Q: What does harmonic transition-state theory on optB88-vdW//rev-vdW-DF2 give for the reaction Ru(Me-amd)2(CO)* → Ru(Me-amd)2* + CO* on Ru(10-11) (Me-amd: N,N'-dimethylacetamidinate) (remark: the same calculation in rev-vdW-DF2 missed its lab check on barriers)?
A: The log10(k_1/s⁻¹), forward step, T = 200 °C is 10.6, the log10(k_1/s⁻¹), forward step, T = 300 °C is 11.0, the log10(k_1/s⁻¹), forward step, T = 400 °C is 11.4 and the log10 of the site-normalized backward rate constant in s⁻¹ at unit coverages, 300 °C is 7.2.

Task: estimate the RPBE on r2SCAN+rVV10 geometries result for one In atom on unsupported 1T-PtSe2 monolayer with one missing Pt atom (remark: not checked against measurements; may not be converged; a trap on the path costs more to leave; from below, a trap on the path costs more to leave; leaving the opening costs more).
Answer: ΔE‡ for downward passage through the sheet, relative to the landing site on the upper face 0.95 eV and through-sheet diffusion barrier from below, starting at the landing site 1.43 eV